CoGa5Rh4 (P4/mmm) by r2SCAN meta-GGA (remark: doubtful) => C44 89.00 GPa, isotropic Poisson ratio (VRH) 0.318, polycrystalline longitudinal elastic wave velocity vl 5.450 km/s, aggregate shear-wave velocity VS 2.815 km/s, elastic Debye temperature θD 396.9 K
Al2Ni2PtRu (P4mm) by PET-OMat-S (machine-learned potential) => C44 128.6 GPa, isotropic Poisson ratio (VRH) 0.338, polycrystalline longitudinal elastic wave velocity vl 5.293 km/s, aggregate shear-wave velocity VS 2.616 km/s, elastic Debye temperature θD 372.6 K
BeHg4Se5 (I-4) by PET-OMat-S (machine-learned potential) => C44 26.20 GPa, isotropic Poisson ratio (VRH) 0.326
AlCaMg (P-62m) by MACE-MPA-0 (machine-learned potential) (remark: doubtful: it relaxed to a cell whose proportions differ from the given one's by over 8%) => C44 35.90 GPa, isotropic Poisson ratio (VRH) 0.244, polycrystalline longitudinal elastic wave velocity vl 5.666 km/s, aggregate shear-wave velocity VS 3.299 km/s, elastic Debye temperature θD 370.1 K
AlRh2Sc3 (P4/mmm) by PET-OMAD-S (machine-learned potential) => C44 59.06 GPa, isotropic Poisson ratio (VRH) 0.351
CMgTi2 (R-3m) by PET-MAD-S 1.6 (machine-learned potential) => C44 44.66 GPa, isotropic Poisson ratio (VRH) 0.231, polycrystalline longitudinal elastic wave velocity vl 7.151 km/s, aggregate shear-wave velocity VS 4.229 km/s, elastic Debye temperature θD 563.8 K
ZrCo2P2 (P-3m1) by SevenNet-l3i5 (machine-learned potential) => C44 78.55 GPa, isotropic Poisson ratio (VRH) 0.350, polycrystalline longitudinal elastic wave velocity vl 6.221 km/s, aggregate shear-wave velocity VS 2.986 km/s, elastic Debye temperature θD 414.3 K
Pd2Sc2Sn (P4/mbm) by PET-OMAD-S (machine-learned potential) => C44 47.15 GPa, isotropic Poisson ratio (VRH) 0.337, polycrystalline longitudinal elastic wave velocity vl 4.547 km/s, aggregate shear-wave velocity VS 2.257 km/s, elastic Debye temperature θD 284.9 K
CaGa3Zn (I-4m2) by PET-OMAD-S (machine-learned potential) => C44 30.31 GPa, isotropic Poisson ratio (VRH) 0.285, polycrystalline longitudinal elastic wave velocity vl 4.183 km/s, aggregate shear-wave velocity VS 2.292 km/s, elastic Debye temperature θD 286.3 K
GeZr2 (P-62m) by SevenNet-l3i5 (machine-learned potential) => C44 50.21 GPa, isotropic Poisson ratio (VRH) 0.367, polycrystalline longitudinal elastic wave velocity vl 4.845 km/s, aggregate shear-wave velocity VS 2.219 km/s, elastic Debye temperature θD 271.9 K
Al3RuSn2Y3 (P-62m) by PET-MAD-S 1.6 (machine-learned potential) => C44 72.68 GPa, isotropic Poisson ratio (VRH) 0.218, polycrystalline longitudinal elastic wave velocity vl 5.040 km/s, aggregate shear-wave velocity VS 3.025 km/s, elastic Debye temperature θD 355.6 K
Cl2HLa (R3m) by PET-OMAD-S+D3(BJ) (machine-learned potential) => C44 7.75 GPa, isotropic Poisson ratio (VRH) 0.260